Calculated properties

Cu2O(100) with 5.6 bridging OH per nm² (a model of copper's native oxide), WF6 adsorbed, 1.43 nm² cell / r2SCAN+rVV10 (remark: not checked against measurements) / molecular adsorption energy (negative if bound) -0.84 eV
clean iridium (111) surface, H2 adsorbed, 1.02 nm² cell / r2SCAN+rVV10 / molecular adsorption energy (negative if bound) -0.05 eV